## interstitial hydrogen near the interface between amorphous HfO2 and monolayer WSe2, 5.6 Å into the amorphous HfO2 from interface 2, bonded to 1 O at charge +1, bonded to 3 Hf at charge -1
HSE06+D3(BJ) results
remark: one site in one model
total spin magnetic moment (q = -1): 0.00 μB
closest-neighbor bond length of the H atom, to Hf, charge state -1: 2.142 Å
IAO-based partial atomic charge on H at total charge -1: -0.31 e

## amorphous In-Ga-Zn-O (In:Ga:Zn = 1:4:1), O atom (neighbours Ga at 1.84 Å (which has 4 O), Ga at 1.84 Å (3 O), Ga at 1.95 Å (6 O); 2.94 Å from the defect) at an O vacancy with one H 3.7 Å away (charge 0; as H on metal; the missing O was bonded to 3 Ga; the metals nearest to the vacant site are Ga at 1.5 Å, Zn at 2.1 Å, Ga at 2.6 Å, Ga at 3.1 Å and In at 4.0 Å)
r²SCAN results
remark: a learned potential made the glass; this form is never the stable one in HSE06
spin-up minus spin-down s-electron count in the atomic PAW sphere: 0.005 electrons
atomic p spin population (PAW sphere): 0.072 electrons

## gaseous SeH(OSiMe3), name: hydrido(trimethylsiloxo)selenium
binary-encounter-Bethe (BEB) theory on G0W0 levels//ωB97X-D3(BJ) results
remark: not checked against measurements
k_iz (Maxwellian, T_e = 2 eV): 5.3e-16 m³/s
k_iz (Maxwellian, T_e = 3 eV): 4.1e-15 m³/s
k_iz (Maxwellian, T_e = 5 eV): 2.7e-14 m³/s
k_iz (Maxwellian, T_e = 10 eV): 1.4e-13 m³/s

## 3C-SiC, Mn on the Si site, 3C polytype, charge +1, spin 1, about Td symmetry, nucleus: Mn with 4 C at 1.92 Å, part of the defect and with the most spin
PBEsol on HSE06 geometries results
remark: not checked against measurements; may be spin-contaminated
⁵⁵Mn NQCC (eQV_zz/h): 0.00 MHz

## adsorbed Zn monomer on the clean (0001) surface of beta-Si3N4, unreacted with the surface
HSE06+D3(BJ)//r²SCAN+rVV10 results
remark: the same calculation in r2SCAN+rVV10 missed its lab check; the intact adatom is only metastable; the surface is metastable, as it has a lower form
energy gain on adsorption of an isolated atom, E(slab) + E(free atom) − E(adatom/slab): 1.74 eV

## OH on S's site in free-standing monolayer MoSSe (Janus 2H)
r²SCAN+rVV10 results
remark: depends on the cell's size; such values missed their lab check
transition level ε(-1/0) measured from the VBM: 1.85 eV
transition level ε(-1/0) measured down from the CBM: -0.19 eV
(0/-1) transition level referenced to vacuum: -4.03 eV

## 3.6 S atoms nm⁻² on initially bare CoSi2(111) ending in a Si-Co-Si trilayer, removal of one surface atom as Co(g), 1.10 nm² cell
rev-vdW-DF2//r²SCAN+rVV10 results
remark: not checked against measurements; a rebuilt layer, which a real surface needn't reach; an upper bound
ΔE_removal at the most favorable site found, with any ligands drawn from the surface: 6.08 eV

## sinoite (Si2N2O), Sb on the Si site, net spin 1 μB at charge -2 and 0 μB at charge -3, in a metastable form at charge -2
HSE06 results
remark: one charge is never the lowest (negative U); the same atoms are lower as another defect; such energies were too low in their lab check
vertical PL energy, conduction band electron captured by the defect at q = -2: 0.10 eV
vertical optical ionization energy, electron to the conduction band, initial charge state -3: 2.64 eV
vertical photoluminescence energy for hole capture at charge -3: 3.96 eV
vertical absorption energy for exciting a valence band electron to the defect at charge -2: 6.49 eV

## polar orthorhombic Hf0.5Zr0.5O2 (Pca2₁) with C on 1.56% of anion sites, charge-compensated by vacancies on 1.56% of O sites, stress-free, one quasi-random Hf16Zr16CO62 cell, single domain, axis 1 the long one and 3 along the polarization as counted from fluorite
r²SCAN results
remark: not checked against measurements
e33: -0.99 C/m2
e31: -1.62 C/m2
e32: -1.38 C/m2
e15: -0.22 C/m2
e24: 0.78 C/m2

## H loss from SiH3N(CH3)2* to give SiH2N(CH3)2* and H* on the Si-terminated (10-12) facet of TaSi2 already carrying 15.7 F adatoms per nm², 1.53 nm² cell
harmonic transition-state theory on rev-vdW-DF2 results
remark: this method missed its lab check on clean surfaces' barriers; the layer has a lower arrangement that the search missed; the barrier may be too high, as the path starts above the reactants' lowest state; the surface itself rearranges; counts from the reactant's rearranged layer; the top may be too high, as its layer is in a higher form than the reactant's; the search may have missed a lower arrangement of the layer; may include a further rebuilding of the surface; any barrier to entering the layer is left out; may be too fast, as any rise to the separated fragments isn't counted
log10 of the unblocked reaction probability per gas-surface encounter at 300 °C (no blocking by the layer): -6.0

## substrate-free HfO2 film with a thickness of 6 cation layers, cut parallel to the (111) plane of the polar Pca21 crystal, polar axis c, with 1 × (OH⁻ added on the positive face and H⁺ added on the negative face), doped with 1 Al for Hf and 1 interstitial H per 45 Å² cell, dopants in the outermost cation layer at the polarization's positive face
LDA on r²SCAN+rVV10 geometries results
remark: not checked against measurements; sensitive to the arrangement of H
doping-induced change in the vacuum level difference (positive polar surface minus negative polar surface): 0.07 eV

## bixbyite (Ia-3) Y2O3 with a hydroxylated (111) face carrying bridging OH at an areal density of 3.1 nm⁻², F atom (in C2F3O2; bonded to C; one of 2 alike) of the adsorbed product of the step OH* + CF3COOH → O2CCF3* + H2O, coverage 0.52 per nm²
r²SCAN ΔSCF on r²SCAN+rVV10 geometries results
remark: its lab check passed, but had no case like this; the product may have lower forms
F 1s core ionization energy (relative to the vacuum level of the surface with no adsorbate, calibrated using one experimental peak): 693.23 eV

## a-GeSe2, reaction Se-Se + CH3OH → Se-OCH3 + H-Se of one molecule with one Se-Se bond, at one 2.31 Å bond picked for a low product, with the attacked Se bonded to 1 Se and 1 Ge, and the leaving Se to 1 Se and 1 Ge at an angle of 108° to the bond
rev-vdW-DF2 on r²SCAN+rVV10 geometries results
remark: the same calculation in r2SCAN+rVV10 missed its lab check on reaction energies; a learned potential made the glass
overall reaction energy from the free gas molecule and guest-free glass to the product (negative if downhill): 0.68 eV

## amorphous In-Ga-Zn-O (In:Ga:Zn = 10:1:1), In atom (bonded to 5 O; 3.17 Å from the defect) at an O vacancy (charge +2; the missing O was bonded to 2 In and 1 Zn; nearest metals Zn at 1.9 Å, In at 2.2 Å, In at 2.3 Å, In at 3.2 Å and In at 3.5 Å)
r²SCAN results
remark: not checked against measurements; a learned potential made the glass; without the cell's charged background, about 0.2 eV higher per unit of positive charge; with the core hole its sign may differ
In 1s binding energy shift without final-state effects, relative to the In average in the defect-free film: 0.62 eV
In 1s BE shift (initial state only, same atom, defective minus pristine): 0.24 eV

## (100) germanium with a 2×1 dimer reconstruction and every dimer atom singly H-terminated, etch step (*Ge)2(*GeH)GeH + H2O(g) → (*Ge)2GeH(OH) + *GeH2 (H2O breaking the Ge-Ge dimer bond), 1.28 nm² cell
r²SCAN+rVV10 results
remark: this method missed its lab check on barriers
energy barrier from the adsorbed reactants to the transition state: 1.37 eV
overall activation energy (maximum energy increase from any state to any subsequent state): 1.37 eV

## CH3C(CH)CH3 on Al/Ru-terminated RuAl(110)
r²SCAN+rVV10//rev-vdW-DF2 results
remark: the same calculation in rev-vdW-DF2 missed its lab check; the slab's lower magnetic state isn't used
energy of formation from CH4(g) and H2(g): 2.80 eV